r²SCAN run on monoclinic ZrO2 [P21/c], Fe migration by the interstitial mechanism, path: the lowest for long-range travel along one line, charge +3 (remark: a change of spin could lower the barrier; a rival form or path lies close; not checked against measurements) finished: volume of migration, defined as +∂E_m/∂p = 8.0 Å3
HSE06 run on rhombohedral LaAlO3, O-vacancy-assisted migration of O-site F, path: the lowest for long-range travel, charge +1 (remark: rough, as the host's stress is far from linear; a rival form or path lies close; the pair may not be bound; an unconfirmed saddle; not checked against measurements) finished: volume of migration, defined as +∂E_m/∂p = 7.0 Å3, ∂E_m/∂ε_biax in the (001) plane, tensile strain positive = -16 meV/%, minimum strain derivative of the migration barrier over orientations, uniaxial stress along [100] (tensile strain positive) = -65 meV/%, largest (most positive) strain coefficient of the migration energy among orientations, under uniaxial tension along [100] = 30 meV/%
r²SCAN run on alpha-Al2O3 [R-3c], Pt_i diffusion, path: the lowest for long-range travel, charge +2 (remark: a change of spin could lower the barrier; a rival form or path lies close; not checked against measurements) finished: volume of migration, defined as +∂E_m/∂p = 6.4 Å3
r²SCAN run on sinoite (Si2N2O), Co_i diffusion, path: the lowest for long-range travel along one line, charge +1 (remark: a rival form or path lies close; not checked against measurements) finished: volume of migration, defined as +∂E_m/∂p = 6.8 Å3
HSE06 run on 3C-SiC [F-43m], Ge migration by the vacancy mechanism, path: the lowest for long-range travel, on Si's site, paired with a vacancy of Si, charge -1 (remark: a change of spin could lower the barrier; a rival form or path lies close; not checked against measurements) finished: volume of migration, defined as +∂E_m/∂p = 0.3 Å3, rate of change of the diffusion barrier with equibiaxial tensile strain in the (001) plane, lowest value over orientations = -98 meV/%, rate of change of the diffusion barrier with equibiaxial tensile strain in the (001) plane, highest value over orientations = 138 meV/%, minimum strain derivative of the migration barrier over orientations, uniaxial stress along [110] (tensile strain positive) = -52 meV/%, largest (most positive) strain coefficient of the migration energy among orientations, under uniaxial tension along [110] = 125 meV/%